DFT results

| crystal | symmetry | theory | result | experiment |
|---|---|---|---|---|
| GaGe5Mn6Tm | Cm, no. 8 | r²SCAN | ρ 7.70 g cm⁻³; formation energy ΔE_cp relative to the most competing phases 42 meV atom⁻¹; density of states at the Fermi level 0.45 per eV per atom | - |
| K2O6ReU | Fm-3m, no. 225 | r2SCAN+U | ρ 7.13 g cm⁻³; density of states at the Fermi level 0.256 per eV per atom | - |
| CrO6Rb3Sc2 | C2/m, no. 12 | r²SCAN | ρ 4.86 g cm⁻³; formation energy ΔE_cp relative to the most competing phases 35 meV atom⁻¹; E_coh 5.18 eV atom⁻¹ | - |
| GdCoGa | Pnma | r²SCAN | ρ 8.60 g cm⁻³; formation energy ΔE_cp relative to the most competing phases 117 meV atom⁻¹; E_coh 4.21 eV atom⁻¹; density of states at the Fermi level 0.64 per eV per atom | - |
| KO5RbSrW | P4/nmm, no. 129 | r²SCAN | ρ 5.18 g cm⁻³; formation energy ΔE_cp relative to the most competing phases 42 meV atom⁻¹; E_coh 5.31 eV atom⁻¹ | - |
| ZnNi4GeO8 | F-43m | r2SCAN+U | ρ 5.95 g cm⁻³; formation energy ΔE_cp relative to the most competing phases 54 meV atom⁻¹; density of states at the Fermi level 0.48 per eV per atom | - |
| BaO6TeZr | P-6c2, no. 188 | r²SCAN | ρ 5.15 g cm⁻³; E_coh 5.54 eV atom⁻¹ | - |
| Ni2SiP | Pmn21 | r²SCAN | ρ 6.11 g cm⁻³; formation energy ΔE_cp relative to the most competing phases 43 meV atom⁻¹; E_coh 4.78 eV atom⁻¹; density of states at the Fermi level 0.44 per eV per atom | - |
| barium cobalt orthosilicate | P1, no. 1 | r2SCAN+U | ρ 4.53 g cm⁻³ | - |
| F7Fe2LiNi | P-1, no. 2 | r2SCAN+U | ρ 4.09 g cm⁻³; formation energy ΔE_cp relative to the most competing phases 31 meV atom⁻¹ | - |
| Hf6InPb | P4/mmm, no. 123 | r²SCAN | ρ 13.10 g cm⁻³; formation energy ΔE_cp relative to the most competing phases -7 meV atom⁻¹; E_coh 5.56 eV atom⁻¹; density of states at the Fermi level 0.39 per eV per atom | - |
| AuKS | Cmcm, no. 63 | r2SCAN+rVV10 | ρ 5.64 g cm⁻³; formation energy ΔE_cp relative to the most competing phases -22 meV atom⁻¹; E_coh 3.45 eV atom⁻¹ | - |
| CDy3Mg | Pm-3m, no. 221 | r2SCAN+rVV10 | ρ 7.14 g cm⁻³; density of states at the Fermi level 0.39 per eV per atom | - |
| CuFeO5P | C2/c, no. 15 | r²SCAN | ρ 4.35 g cm⁻³; formation energy ΔE_cp relative to the most competing phases 34 meV atom⁻¹; E_coh 5.03 eV atom⁻¹ | - |
| AsOs2SbTe2 | P21, no. 4 | r²SCAN | ρ 10.76 g cm⁻³; E_coh 4.55 eV atom⁻¹ | - |
| AlCaGe | I41md, no. 109 | r²SCAN | ρ 3.43 g cm⁻³; E_coh 3.70 eV atom⁻¹; density of states at the Fermi level 0.34 per eV per atom | - |
| vanadium monoxide | R-3m, no. 166 | PBE+U | ρ 5.33 g cm⁻³ | VO (rock-salt, Fm-3m): density 5.758 g/cm³ (287 K) |
| potassium orthovanadate | Pmn21, no. 31 | GGA-PBE | ρ 2.31 g cm⁻³; formation energy ΔE_cp relative to the most competing phases -118 meV atom⁻¹; E_coh 4.73 eV atom⁻¹ | - |
| DyRhSi | Pnma, no. 62 | GGA-PBE | ρ 8.99 g cm⁻³; formation energy ΔE_cp relative to the most competing phases -12 meV atom⁻¹; density of states at the Fermi level 0.49 per eV per atom | - |
| LuNi2Si2 | I4/mmm, no. 139 | r²SCAN | ρ 8.12 g cm⁻³; formation energy ΔE_cp relative to the most competing phases -68 meV atom⁻¹; E_coh 5.44 eV atom⁻¹; density of states at the Fermi level 0.59 per eV per atom | - |
| Ca2Cu(AsO4)2·2H2O | P21/c, no. 14 | r²SCAN | ρ 3.74 g cm⁻³; formation energy ΔE_cp relative to the most competing phases -3 meV atom⁻¹; E_coh 4.46 eV atom⁻¹ | - |
| vanadium antimonate | I41md, no. 109 | r²SCAN | ρ 5.96 g cm⁻³; E_coh 5.17 eV atom⁻¹ | VSbO4 (P42/mnm): density 5980 kg/m³ |
| AgKSe | P4/nmm, no. 129 | rev-vdW-DF2 | ρ 4.87 g cm⁻³; formation energy ΔE_cp relative to the most competing phases 25 meV atom⁻¹ | density 4.84 g/cm³ (PbFCl type, X-ray density, X-ray diffraction) |
| CrO3V | P21/c, no. 14 | r2SCAN+U | ρ 5.05 g cm⁻³; formation energy ΔE_cp relative to the most competing phases 1 meV atom⁻¹ | - |
| Cs3NiO4 | I-42m, no. 121 | r2SCAN+rVV10 | ρ 4.64 g cm⁻³; formation energy ΔE_cp relative to the most competing phases 142 meV atom⁻¹; E_coh 3.49 eV atom⁻¹ | - |
| Pb2CdUO6 | P21/c | r²SCAN | ρ 9.28 g cm⁻³; formation energy ΔE_cp relative to the most competing phases 20 meV atom⁻¹; E_coh 5.01 eV atom⁻¹ | - |
| Heusler Co2TiAl | Fm-3m | GGA-PBE | ρ 6.45 g cm⁻³; formation energy ΔE_cp relative to the most competing phases -122 meV atom⁻¹; E_coh 5.31 eV atom⁻¹; density of states at the Fermi level 0.36 per eV per atom | - |
| AsHfPt5 | P4/mmm, no. 123 | r²SCAN | ρ 17.62 g cm⁻³; formation energy ΔE_cp relative to the most competing phases 30 meV atom⁻¹; E_coh 6.15 eV atom⁻¹; density of states at the Fermi level 0.37 per eV per atom | - |
| Gd15O20Se4Y | P3m1, no. 156 | r²SCAN | ρ 8.01 g cm⁻³; formation energy ΔE_cp relative to the most competing phases 30 meV atom⁻¹; E_coh 6.79 eV atom⁻¹ | - |
| chromium arsenate | Cmcm, no. 63 | r2SCAN+U | ρ 4.75 g cm⁻³ | - |
| CrF6Fe | R-3, no. 148 | r2SCAN+U | ρ 3.82 g cm⁻³; formation energy ΔE_cp relative to the most competing phases 3 meV atom⁻¹ | - |
| CrInSe2 | Fd-3m, no. 227 | r²SCAN | ρ 6.09 g cm⁻³; formation energy ΔE_cp relative to the most competing phases 111 meV atom⁻¹; E_coh 3.33 eV atom⁻¹; density of states at the Fermi level 0.38 per eV per atom | - |